Relaxed structures from a DFT study of Cr on Ir's site at the 1/2⟨110⟩ 60° dislocation in Ir (Fm-3m)

They can include metastable forms and reference structures, such as a clean host or a free molecule. Learned potentials proposed many of the starting structures, and made any amorphous part.

The defect in the dipole's cell (CrIr629), relaxed in PBEsol with the first 417 atoms held:
630
Lattice="41.2196 0 -0.6772 1.2199 26.5685 0.7014 0 0 8.1259" pbc="T T T"
Ir 34.02 0.874 -0.262
Ir 29.19 1.041 -0.292
Ir 24.336 1.26 -0.314
Ir 38.848 0.854 -0.192
Ir 35.643 3.057 -0.193
Ir 30.854 3.17 -0.224
Ir 26.027 3.374 -0.24
Ir 32.51 5.323 -0.163
Ir 27.737 5.492 -0.171
Ir 22.82 5.698 -0.175
Ir 40.429 3.069 -0.131
Ir 37.247 5.254 -0.142
Ir 24.94 7.872 -0.109
Ir 20.484 8.04 -0.073
Ir 26.536 10.019 -0.053
Ir 16.011 7.983 0.024
Ir 21.998 10.23 -0.01
Ir 23.564 12.403 0.025
Ir 17.475 10.246 0.074
Ir 19.005 12.484 0.07
Ir 15.953 14.682 0.139
Ir 20.551 14.695 0.09
Ir 22.118 16.889 0.12
Ir 12.946 10.178 0.213
Ir 14.444 12.432 0.158
Ir 11.351 14.57 0.23
Ir 23.715 19.074 0.159
Ir 25.382 21.24 0.206
Ir 11.497 7.925 0.259
Ir 9.859 12.287 0.304
Ir 27.056 23.379 0.269
Ir 28.732 25.497 0.338
Ir 23.893 25.694 0.313
Ir 8.376 9.992 0.387
Ir 5.27 12.09 0.448
Ir 6.76 14.384 0.36
Ir 2.274 7.549 0.544
Ir 6.922 7.704 0.468
Ir 3.773 9.811 0.503
Ir 2.463 0.949 0.604
Ir 3.997 3.19 0.607
Ir 0.762 5.301 0.563
Ir 5.506 5.436 0.586
Ir 7.292 1.122 0.678
Ir 8.803 3.365 0.669
Ir 10.305 5.602 0.677
Ir 12.145 1.304 0.775
Ir 17.028 1.386 0.948
Ir 13.699 3.519 0.879
Ir 21.9 1.357 1.022
Ir 18.641 3.585 1.041
Ir 36.431 0.846 1.119
Ir 31.609 0.943 1.074
Ir 26.766 1.15 1.052
Ir 33.252 3.097 1.143
Ir 28.447 3.265 1.122
Ir 23.597 3.489 1.104
Ir 15.245 5.711 1.092
Ir 38.034 3.048 1.187
Ir 34.88 5.274 1.2
Ir 39.614 5.263 1.228
Ir 30.131 5.398 1.186
Ir 25.317 5.599 1.183
Ir 20.22 5.746 1.175
Ir 27.206 7.746 1.238
Ir 18.258 8.008 1.315
Ir 22.705 7.995 1.259
Ir 24.265 10.141 1.319
Ir 2.131 25.277 1.271
Ir 19.733 10.259 1.379
Ir 21.284 12.469 1.398
Ir 22.851 14.649 1.43
Ir 5.482 23.209 1.39
Ir 6.988 25.452 1.382
Ir 13.752 7.978 1.495
Ir 15.216 10.219 1.49
Ir 16.726 12.467 1.462
Ir 13.652 14.636 1.533
Ir 18.251 14.704 1.465
Ir 24.428 16.827 1.468
Ir 15.171 16.891 1.512
Ir 19.802 16.921 1.481
Ir 12.038 19.034 1.535
Ir 16.707 19.131 1.51
Ir 21.382 19.122 1.511
Ir 8.789 21.141 1.481
Ir 13.537 21.285 1.504
Ir 18.272 21.353 1.531
Ir 10.291 23.387 1.456
Ir 15.081 23.522 1.514
Ir 11.82 25.629 1.454
Ir 12.154 12.372 1.579
Ir 9.054 14.484 1.645
Ir 10.546 16.768 1.584
Ir 7.398 18.868 1.626
Ir 23.007 21.306 1.554
Ir 24.653 23.467 1.613
Ir 19.867 23.557 1.579
Ir 16.652 25.742 1.564
Ir 21.483 25.749 1.647
Ir 9.222 7.81 1.74
Ir 10.664 10.097 1.656
Ir 7.565 12.187 1.735
Ir 5.95 16.577 1.71
Ir 26.309 25.604 1.682
Ir 6.079 9.893 1.807
Ir 0.049 0.886 1.904
Ir 1.602 3.119 1.934
Ir 3.131 5.362 1.928
Ir 4.603 7.618 1.871
Ir 4.875 1.031 1.997
Ir 6.399 3.274 1.99
Ir 7.892 5.521 1.958
Ir 9.719 1.218 2.072
Ir 11.224 3.461 2.081
Ir 14.583 1.353 2.225
Ir 19.468 1.397 2.347
Ir 16.165 3.555 2.34
Ir 12.782 5.647 2.277
Ir 34.02 0.874 2.447
Ir 29.19 1.041 2.416
Ir 24.336 1.26 2.395
Ir 21.138 3.581 2.435
Ir 38.848 0.854 2.517
Ir 35.643 3.057 2.515
Ir 30.854 3.17 2.485
Ir 26.027 3.374 2.469
Ir 32.51 5.323 2.546
Ir 27.737 5.492 2.538
Ir 17.706 5.741 2.507
Ir 22.82 5.698 2.534
Ir 40.429 3.069 2.577
Ir 37.247 5.254 2.567
Ir 24.94 7.872 2.6
Ir 20.484 8.04 2.636
Ir 16.011 7.983 2.732
Ir 26.536 10.019 2.656
Ir 21.998 10.23 2.698
Ir 23.564 12.403 2.733
Ir 4.559 25.355 2.693
Ir 17.475 10.246 2.783
Ir 19.005 12.484 2.778
Ir 15.953 14.682 2.848
Ir 20.551 14.695 2.799
Ir 17.486 16.921 2.847
Ir 22.118 16.889 2.828
Ir 6.395 21.055 2.807
Ir 11.166 21.22 2.848
Ir 7.888 23.301 2.78
Ir 12.688 23.464 2.837
Ir 9.407 25.544 2.772
Ir 12.946 10.178 2.922
Ir 14.444 12.432 2.867
Ir 11.351 14.57 2.938
Ir 12.857 16.839 2.896
Ir 9.711 18.96 2.923
Ir 14.371 19.093 2.871
Ir 19.045 19.142 2.863
Ir 23.715 19.074 2.867
Ir 25.382 21.24 2.915
Ir 15.905 21.333 2.87
Ir 20.639 21.343 2.898
Ir 17.475 23.554 2.904
Ir 14.233 25.7 2.857
Ir 11.497 7.925 2.968
Ir 9.859 12.287 3.013
Ir 8.244 16.68 2.993
Ir 27.056 23.379 2.977
Ir 22.258 23.529 2.953
Ir 28.732 25.497 3.046
Ir 23.893 25.694 3.022
Ir 19.07 25.762 2.969
Ir 8.376 9.992 3.096
Ir 6.76 14.384 3.069
Ir 6.922 7.704 3.177
Ir 3.773 9.811 3.212
Ir 5.27 12.09 3.156
Ir 2.463 0.949 3.312
Ir 3.997 3.19 3.316
Ir 0.762 5.301 3.272
Ir 5.506 5.436 3.295
Ir 2.274 7.549 3.253
Ir 7.292 1.122 3.386
Ir 8.803 3.365 3.377
Ir 10.305 5.602 3.386
Ir 12.145 1.304 3.484
Ir 13.699 3.519 3.587
Ir 17.028 1.386 3.657
Ir 21.9 1.357 3.731
Ir 18.641 3.585 3.749
Ir 36.431 0.846 3.828
Ir 31.609 0.943 3.783
Ir 26.766 1.15 3.761
Ir 28.447 3.265 3.831
Ir 23.597 3.489 3.813
Ir 15.245 5.711 3.801
Ir 38.034 3.048 3.895
Ir 33.252 3.097 3.852
Ir 34.88 5.274 3.908
Ir 39.614 5.263 3.937
Ir 30.131 5.398 3.894
Ir 25.317 5.599 3.892
Ir 20.22 5.746 3.883
Ir 27.206 7.746 3.947
Ir 18.258 8.008 4.023
Ir 22.705 7.995 3.968
Ir 24.265 10.141 4.028
Ir 2.131 25.277 3.98
Ir 19.733 10.259 4.088
Ir 21.284 12.469 4.106
Ir 22.851 14.649 4.139
Ir 5.482 23.209 4.098
Ir 6.988 25.452 4.091
Ir 13.752 7.978 4.203
Ir 15.216 10.219 4.199
Ir 16.726 12.467 4.17
Ir 13.652 14.636 4.241
Ir 18.251 14.704 4.174
Ir 24.428 16.827 4.177
Ir 15.171 16.891 4.221
Ir 19.802 16.921 4.19
Ir 12.038 19.034 4.244
Ir 16.707 19.132 4.218
Ir 21.382 19.122 4.219
Ir 8.789 21.141 4.19
Ir 13.537 21.285 4.213
Ir 18.272 21.353 4.239
Ir 10.291 23.387 4.164
Ir 15.081 23.522 4.222
Ir 11.82 25.629 4.163
Ir 12.154 12.372 4.288
Ir 10.546 16.768 4.292
Ir 7.398 18.868 4.335
Ir 23.007 21.306 4.263
Ir 24.653 23.467 4.322
Ir 19.867 23.557 4.287
Ir 16.652 25.742 4.273
Ir 9.222 7.81 4.449
Ir 10.664 10.097 4.365
Ir 7.565 12.187 4.444
Ir 9.054 14.484 4.353
Ir 5.95 16.577 4.419
Ir 26.309 25.604 4.39
Ir 21.483 25.749 4.355
Ir 6.079 9.893 4.516
Ir 0.049 0.886 4.613
Ir 1.602 3.119 4.642
Ir 3.131 5.362 4.637
Ir 4.603 7.618 4.579
Ir 4.875 1.031 4.705
Ir 6.399 3.274 4.699
Ir 7.892 5.521 4.667
Ir 9.719 1.218 4.78
Ir 11.224 3.461 4.79
Ir 14.583 1.353 4.933
Ir 16.165 3.555 5.048
Ir 12.782 5.647 4.985
Ir 29.19 1.041 5.125
Ir 24.336 1.26 5.103
Ir 19.468 1.397 5.056
Ir 21.138 3.581 5.144
Ir 34.02 0.874 5.156
Ir 38.848 0.854 5.226
Ir 35.643 3.057 5.224
Ir 30.854 3.17 5.194
Ir 26.027 3.374 5.178
Ir 27.737 5.492 5.246
Ir 17.706 5.741 5.216
Ir 22.82 5.698 5.243
Ir 40.429 3.069 5.286
Ir 32.51 5.323 5.254
Ir 37.247 5.254 5.275
Ir 24.94 7.872 5.308
Ir 20.484 8.04 5.344
Ir 16.011 7.983 5.441
Ir 26.536 10.019 5.365
Ir 21.998 10.23 5.407
Ir 23.564 12.403 5.442
Ir 4.559 25.355 5.402
Ir 17.475 10.246 5.492
Ir 19.005 12.484 5.487
Ir 20.551 14.695 5.508
Ir 22.118 16.889 5.537
Ir 6.395 21.055 5.516
Ir 7.888 23.301 5.489
Ir 12.688 23.464 5.546
Ir 9.407 25.544 5.481
Ir 12.946 10.178 5.63
Ir 14.444 12.432 5.576
Ir 11.351 14.57 5.647
Ir 15.953 14.682 5.556
Ir 12.857 16.839 5.605
Ir 17.486 16.921 5.556
Ir 9.711 18.96 5.631
Ir 14.371 19.093 5.58
Ir 19.045 19.142 5.572
Ir 23.715 19.074 5.576
Ir 11.166 21.22 5.557
Ir 25.382 21.24 5.623
Ir 15.905 21.333 5.579
Ir 20.639 21.343 5.607
Ir 17.475 23.554 5.613
Ir 14.233 25.7 5.565
Ir 11.497 7.925 5.676
Ir 9.859 12.287 5.722
Ir 8.244 16.68 5.702
Ir 27.056 23.379 5.686
Ir 22.258 23.529 5.662
Ir 23.893 25.694 5.73
Ir 19.07 25.762 5.678
Ir 8.376 9.992 5.804
Ir 6.76 14.384 5.778
Ir 28.732 25.497 5.755
Ir 6.922 7.704 5.885
Ir 3.773 9.811 5.921
Ir 5.27 12.09 5.865
Ir 2.463 0.949 6.021
Ir 3.997 3.19 6.024
Ir 0.762 5.301 5.981
Ir 5.506 5.436 6.003
Ir 2.274 7.549 5.961
Ir 7.292 1.122 6.095
Ir 8.803 3.365 6.086
Ir 10.305 5.602 6.094
Ir 12.145 1.304 6.192
Ir 13.699 3.519 6.296
Ir 17.028 1.386 6.366
Ir 21.9 1.357 6.439
Ir 36.431 0.846 6.537
Ir 31.609 0.943 6.492
Ir 26.766 1.15 6.47
Ir 28.447 3.265 6.539
Ir 23.597 3.489 6.521
Ir 18.641 3.585 6.458
Ir 15.245 5.711 6.509
Ir 38.034 3.048 6.604
Ir 33.252 3.097 6.561
Ir 34.88 5.274 6.617
Ir 39.614 5.263 6.645
Ir 30.131 5.398 6.603
Ir 25.317 5.599 6.6
Ir 20.22 5.746 6.592
Ir 27.206 7.746 6.655
Ir 18.258 8.008 6.732
Ir 22.705 7.995 6.677
Ir 24.265 10.141 6.737
Ir 2.131 25.277 6.689
Ir 19.733 10.259 6.796
Ir 21.284 12.469 6.815
Ir 22.851 14.649 6.848
Ir 5.482 23.209 6.807
Ir 6.988 25.452 6.799
Ir 13.752 7.978 6.912
Ir 15.216 10.219 6.908
Ir 16.726 12.467 6.879
Ir 18.251 14.704 6.882
Ir 24.428 16.827 6.886
Ir 15.171 16.891 6.929
Ir 19.802 16.921 6.899
Ir 16.707 19.132 6.927
Ir 21.382 19.122 6.928
Ir 8.789 21.141 6.899
Ir 13.537 21.285 6.922
Ir 18.272 21.353 6.948
Ir 10.291 23.387 6.873
Ir 15.081 23.522 6.931
Ir 11.82 25.629 6.871
Ir 12.154 12.372 6.997
Ir 13.652 14.636 6.95
Ir 10.546 16.768 7.001
Ir 7.398 18.868 7.043
Ir 12.038 19.034 6.952
Ir 23.007 21.306 6.971
Ir 24.653 23.467 7.03
Ir 19.867 23.557 6.996
Ir 16.652 25.742 6.982
Ir 10.664 10.097 7.074
Ir 9.054 14.484 7.062
Ir 5.95 16.577 7.128
Ir 26.309 25.604 7.099
Ir 21.483 25.749 7.064
Ir 9.222 7.81 7.158
Ir 6.079 9.893 7.224
Ir 7.565 12.187 7.153
Ir 0.049 0.886 7.322
Ir 3.131 5.362 7.346
Ir 4.603 7.618 7.288
Ir 4.875 1.031 7.414
Ir 1.602 3.119 7.351
Ir 6.399 3.274 7.407
Ir 7.892 5.521 7.376
Ir 9.719 1.218 7.489
Ir 11.224 3.461 7.498
Ir 14.583 1.353 7.642
Ir 12.782 5.647 7.694
Ir 19.468 1.397 7.765
Ir 16.165 3.555 7.757
Ir 21.138 3.581 7.852
Ir 17.706 5.741 7.925
Ir 4.559 25.355 8.11
Ir 6.395 21.055 8.225
Ir 7.888 23.301 8.198
Ir 9.407 25.544 8.19
Ir 12.857 16.839 8.313
Ir 17.486 16.921 8.265
Ir 9.711 18.96 8.34
Ir 14.371 19.093 8.289
Ir 19.045 19.142 8.28
Ir 11.166 21.22 8.266
Ir 15.905 21.333 8.287
Ir 20.639 21.343 8.316
Ir 12.688 23.464 8.254
Ir 17.475 23.554 8.321
Ir 14.233 25.7 8.274
Ir 8.244 16.68 8.411
Ir 22.258 23.529 8.371
Ir 19.07 25.762 8.387
Ir 34.148 7.501 -0.119
Ir 38.821 7.469 -0.115
Ir 29.503 7.643 -0.119
Ir 35.734 9.7 -0.085
Ir 40.365 9.703 -0.111
Ir 31.116 9.813 -0.072
Ir 37.289 11.91 -0.064
Ir 38.82 14.134 -0.053
Ir 40.334 16.379 -0.074
Ir 41.8 18.626 -0.056
Ir 32.692 11.982 -0.032
Ir 28.118 12.183 -0.006
Ir 34.279 14.185 0.005
Ir 29.712 14.351 0.037
Cr 35.827 16.38 0.033
Ir 25.146 14.571 0.064
Ir 31.293 16.508 0.081
Ir 26.729 16.74 0.107
Ir 37.308 18.539 0.086
Ir 32.866 18.651 0.14
Ir 28.343 18.902 0.157
Ir 35.22 20.862 0.218
Ir 30.179 21.047 0.21
Ir 40.234 20.881 0.268
Ir 36.83 23.01 0.337
Ir 31.9 23.157 0.284
Ir 3.662 16.477 0.446
Ir 38.462 25.212 0.425
Ir 33.596 25.279 0.364
Ir 2.168 14.212 0.517
Ir 41.779 23.072 0.462
Ir 0.669 11.954 0.553
Ir 36.483 7.47 1.238
Ir 41.158 7.498 1.235
Ir 31.819 7.559 1.234
Ir 33.422 9.739 1.276
Ir 38.05 9.685 1.258
Ir 28.819 9.905 1.289
Ir 34.994 11.934 1.307
Ir 39.586 11.918 1.266
Ir 30.401 12.074 1.335
Ir 36.535 14.162 1.316
Ir 41.097 14.164 1.257
Ir 38.051 16.347 1.316
Ir 3.973 20.984 1.347
Ir 25.841 12.299 1.363
Ir 31.988 14.241 1.375
Ir 27.432 14.466 1.405
Ir 33.589 16.395 1.384
Ir 39.544 18.615 1.396
Ir 29.017 16.632 1.45
Ir 35.089 18.54 1.451
Ir 30.623 18.782 1.505
Ir 26.038 19 1.513
Ir 37.769 20.85 1.579
Ir 32.642 20.934 1.565
Ir 27.771 21.151 1.564
Ir 29.472 23.273 1.63
Ir 34.344 23.046 1.657
Ir 39.314 23.038 1.736
Ir 36.027 25.218 1.743
Ir 31.161 25.385 1.703
Ir 4.464 14.288 1.795
Ir 40.907 25.24 1.843
Ir 1.46 9.748 1.895
Ir 2.97 12.012 1.86
Ir 1.381 16.411 1.886
Ir 2.837 18.654 1.851
Ir 1.476 20.936 2.419
Ir 34.148 7.5 2.59
Ir 38.82 7.471 2.594
Ir 29.502 7.641 2.589
Ir 35.733 9.696 2.623
Ir 40.366 9.704 2.598
Ir 31.115 9.811 2.636
Ir 37.291 11.903 2.646
Ir 40.335 16.379 2.637
Ir 32.695 11.987 2.675
Ir 28.118 12.182 2.702
Ir 38.814 14.137 2.66
Ir 34.268 14.162 2.712
Ir 29.711 14.35 2.745
Ir 35.825 16.348 2.696
Ir 41.802 18.628 2.652
Ir 3.046 23.114 2.667
Ir 25.146 14.571 2.773
Ir 31.289 16.511 2.791
Ir 26.731 16.74 2.817
Ir 32.869 18.645 2.849
Ir 37.299 18.58 2.798
Ir 28.343 18.903 2.866
Ir 35.233 20.873 2.931
Ir 30.178 21.047 2.918
Ir 40.235 20.879 2.977
Ir 36.836 23.019 3.046
Ir 31.9 23.156 2.993
Ir 5.104 18.754 3.078
Ir 38.464 25.214 3.133
Ir 33.596 25.278 3.073
Ir 2.169 14.211 3.226
Ir 3.659 16.477 3.156
Ir 41.777 23.072 3.171
Ir 0.669 11.953 3.261
Ir 36.483 7.47 3.947
Ir 41.159 7.497 3.943
Ir 31.819 7.558 3.943
Ir 33.421 9.739 3.985
Ir 38.049 9.688 3.967
Ir 28.818 9.905 3.998
Ir 34.994 11.931 4.018
Ir 39.589 11.916 3.974
Ir 30.402 12.074 4.043
Ir 36.542 14.133 4.048
Ir 41.098 14.16 3.965
Ir 25.841 12.3 4.072
Ir 31.989 14.244 4.085
Ir 27.433 14.466 4.114
Ir 33.565 16.403 4.118
Ir 38.07 16.355 4.051
Ir 39.541 18.611 4.104
Ir 3.972 20.984 4.056
Ir 29.021 16.631 4.16
Ir 35.085 18.561 4.178
Ir 30.624 18.785 4.214
Ir 26.037 19.001 4.222
Ir 32.643 20.936 4.274
Ir 37.765 20.856 4.291
Ir 27.771 21.152 4.273
Ir 29.472 23.273 4.339
Ir 34.349 23.045 4.366
Ir 39.313 23.04 4.445
Ir 31.16 25.385 4.411
Ir 4.464 14.287 4.503
Ir 36.027 25.217 4.452
Ir 1.461 9.748 4.604
Ir 2.971 12.011 4.569
Ir 1.377 16.411 4.596
Ir 2.837 18.654 4.559
Ir 40.907 25.24 4.552
Ir 1.475 20.937 5.127
Ir 34.148 7.5 5.299
Ir 38.82 7.472 5.301
Ir 29.502 7.641 5.298
Ir 35.734 9.695 5.333
Ir 40.366 9.704 5.307
Ir 31.115 9.811 5.345
Ir 37.292 11.9 5.35
Ir 40.337 16.379 5.341
Ir 32.695 11.987 5.388
Ir 28.118 12.182 5.411
Ir 38.816 14.139 5.366
Ir 34.267 14.163 5.423
Ir 41.801 18.631 5.361
Ir 3.046 23.114 5.376
Ir 29.711 14.35 5.454
Ir 25.146 14.571 5.481
Ir 35.817 16.359 5.489
Ir 31.291 16.51 5.497
Ir 26.731 16.74 5.523
Ir 37.3 18.582 5.509
Ir 32.872 18.643 5.553
Ir 28.343 18.903 5.574
Ir 35.222 20.866 5.634
Ir 30.179 21.047 5.627
Ir 40.233 20.882 5.684
Ir 31.901 23.156 5.701
Ir 5.104 18.754 5.787
Ir 36.832 23.018 5.755
Ir 38.462 25.212 5.843
Ir 33.596 25.278 5.78
Ir 2.168 14.211 5.934
Ir 3.659 16.477 5.861
Ir 41.778 23.072 5.88
Ir 0.669 11.953 5.971
Ir 36.483 7.47 6.656
Ir 41.158 7.498 6.652
Ir 31.819 7.559 6.652
Ir 33.422 9.739 6.693
Ir 38.05 9.684 6.678
Ir 28.819 9.906 6.707
Ir 34.994 11.935 6.729
Ir 39.587 11.918 6.684
Ir 41.098 14.163 6.673
Ir 30.401 12.074 6.751
Ir 25.841 12.3 6.78
Ir 31.988 14.242 6.796
Ir 36.536 14.157 6.772
Ir 27.432 14.466 6.823
Ir 38.047 16.359 6.787
Ir 39.545 18.619 6.813
Ir 3.973 20.984 6.764
Ir 33.587 16.399 6.855
Ir 29.017 16.632 6.869
Ir 35.09 18.532 6.916
Ir 30.624 18.782 6.921
Ir 26.038 19 6.931
Ir 37.761 20.849 7.002
Ir 32.643 20.935 6.981
Ir 27.771 21.151 6.981
Ir 29.473 23.273 7.047
Ir 34.345 23.047 7.075
Ir 31.161 25.385 7.12
Ir 4.464 14.288 7.212
Ir 39.312 23.037 7.154
Ir 36.027 25.218 7.161
Ir 1.46 9.748 7.312
Ir 2.971 12.012 7.277
Ir 1.381 16.412 7.305
Ir 2.836 18.653 7.268
Ir 40.906 25.239 7.261
Ir 1.475 20.935 7.836
Ir 3.046 23.114 8.084
Ir 5.104 18.755 8.496
